Simulation summary

We ran PBEsol on HSE06 geometries on selenium replacing nitrogen in β-Si3N4 (charge -2, spin 1/2, on the N site with 3 Si at a mean 1.74 Å, about C1 symmetry, nucleus: Si with 4 N at 1.71 to 1.74 Å, 3.02 Å from the atom with the most spin) (remark: this charge is never the stable one; the isotropic part lacks core polarization) and found that its A_iso(²⁹Si) is -63.6 MHz and its ²⁹Si anisotropic hyperfine parameter b (with A∥ = a + 2b) is -2.84 MHz. We ran DD-PBE0 on HSE06 geometries on fluorine replacing oxygen complexed with zinc replacing aluminum in alpha-Al2O3 (charge -1, spin 1/2, about C1 symmetry, nucleus: Zn with 3 O at 1.93 to 2.24 Å and 1 F at 2.06 Å, part of the defect and with the most spin) (remark: this charge is never the stable one; the isotropic part lacks core polarization) and found that its ⁶⁷Zn isotropic hyperfine interaction A_iso is 426 MHz and its b(⁶⁷Zn) (hyperfine convention A∥ = a + 2b) is 7.59 MHz. When a shorted capacitor of polar (Pca21) Hf0.5Zr0.5O2 (001) between Mo(110) electrodes (8 cation planes thick, ordered alloy, bcc Mo strained to fit the film, abrupt single-domain model, polarization counted from cubic fluorite, with Mg in place of all the outermost cations and 1 O removed for each outermost cation at its top interface) is calculated with RPBE on r²SCAN+rVV10 geometries (remark: not checked against measurements; such voltages were far off in lab checks, mostly with the wrong sign), the internal bias voltage at zero displacement field (top minus bottom electron barrier height) is 0.95 V. When a regular Si-Si bond with added H and OH (charge 0; 1.0 Å into the Si from the interface; nearest its centre are O at 1.0 Å, H at 1.4 Å and Si at 1.5 Å) in a stack of nitrided SiO2 on Si(001) is calculated with PBEsol on HSE06 geometries (remark: atoms' shifts narrowly missed their lab check; one small model of the interface), the defect-induced O 1s BE shift in the initial-state approximation (one atom, 3.9 Å from the defect center) is 0.06 eV, the defect-induced Si 2p BE shift in the initial-state approximation (one atom, 4.4 Å from the defect center) is -0.16 eV, the defect-induced Si 2p BE shift in the initial-state approximation (one atom, 4.6 Å from the defect center) is -0.11 eV, the defect-induced Si 2p BE shift in the initial-state approximation (one atom, 4.8 Å from the defect center) is -0.07 eV, the defect-induced Si 2p XPS binding energy shift in the initial-state approximation for the one atom of the lower-valued of 2 types located 5.1 Å from the center of the defect is -0.07 eV and the defect-induced Si 2p BE shift without final-state effects (one atom 5.1 Å from the defect center, higher signed value of the 2 site types there) is -0.01 eV. When the Hf–O cleavage reaction Hf(OSiH3)2(OH)–OSiH3 + HF + H3O⁺ in water (hafnium silicate cluster model) (3 further explicit waters, etchant at 1 mol/L, its parts already together, a path on which the metal first binds the new group) is calculated with r²SCAN-D4/SMD//B3LYP-D4 (remark: this method missed its lab check; the metal has fewer neighbors than in many solids, so may react far more easily than its film; the metal may hold too few waters; ωB97M-V's barriers on metals are below measured ones; forms with a further bridge, which can be much lower, were left out), the effective activation Gibbs energy at 25 °C (maximum rise above the lowest preceding minimum, reactants and off-path minima included) is 33.1 kJ/mol and the log10(k_Eyring/s⁻¹) per bond at 25 °C with 1 mol/L pre-associated etchant is 7.0. When Zr in place of one Ta atom 0.8 Å below the Si-terminated TaSi2(10-12) surface is calculated with r²SCAN+rVV10 on rescaled rev-vdW-DF2 geometries (remark: the same calculation in rev-vdW-DF2 missed its lab check on pure metals), the ΔE_sub (Zr from Zr(s), Ta to Ta(s)) is -0.44 eV and the energy change on moving the impurity to this site from an equivalent site 4.2 Å below the surface is -0.45 eV. When a free-standing (111) slab, 0.87 nm thick, of TiSi2 (Fddd) (with a the shortest axis and c the longest, 14 atomic layers, both faces Si-terminated and cut 0.28 Å above the next Si layer, with 4.4 O atoms/nm² adsorbed in an ordered layer on the top face) is calculated with RPBE on rescaled r²SCAN geometries (remark: this method missed its lab check on elements' work functions; partly reconstructed from the ideal cut), the mean work function φ (upper and lower surfaces) is 4.96 eV. We ran RPBE on the Zn-decorated Σ5 (210)[001] symmetric tilt grain boundary in bcc W (1.11 solute atoms per nm²) (remark: the same calculation in r2SCAN missed its lab check) and found that its strongest-binding-site segregation energy, relative to the most stable site in bulk W (negative if bound) is -1.08 eV.